First-principles data

| formula | symmetry | method | calculated E_g [eV] |
|---|---|---|---|
| cubic CsYbBr3 | Pm-3m, #221 | HSE06 hybrid DFT | 2.99 |